Calculated properties

SrSnS3 in R-3 by r2SCAN+rVV10 => average Bader volume of Sr 19.4 Å^3, average Bader volume of Sn 14.9 Å^3, average Bader volume of S 31.3 Å^3
ScZr2Ru3 in P-3m1 by DFT (r2SCAN) => average Bader volume of Sc 9.9 Å^3, average Bader volume of Zr 13.0 Å^3, average Bader volume of Ru 21.9 Å^3
trivanadium pentoxide in P1̄, no. 2 by r2SCAN+U => average Bader volume of V 7.7 Å^3, average Bader volume of O 11.9 Å^3
KRbSnZn in P2₁/m, no. 11 by DFT (r2SCAN) => average Bader volume of Rb 33.5 Å^3, average Bader volume of K 26.2 Å^3, average Bader volume of Zn 32.8 Å^3, average Bader volume of Sn 57.0 Å^3
BCaNi₂Rh in P4/mmm, no. 123 by DFT (r2SCAN) => average Bader volume of Ca 11.4 Å^3, average Bader volume of Ni 13.8 Å^3, average Bader volume of Rh 18.5 Å^3, average Bader volume of B 7.8 Å^3
Pd6Cu5P in Immm by DFT (r2SCAN) => average Bader volume of Pd 15.2 Å^3, average Bader volume of Cu 11.2 Å^3, average Bader volume of P 12.1 Å^3
C₉H₁₄N₂O₄Pt in P1̄, no. 2 by r2SCAN+rVV10 => average Bader volume of N 9.2 Å^3, average Bader volume of H 5.7 Å^3, average Bader volume of Pt 20.8 Å^3, average Bader volume of C 6.9 Å^3, average Bader volume of O 16.1 Å^3
Ba₂CoO₆Sb in I4/mmm, no. 139 by r2SCAN+U => average Bader volume of Ba 20.9 Å^3, average Bader volume of Co 8.0 Å^3, average Bader volume of Sb 8.9 Å^3, average Bader volume of O 12.5 Å^3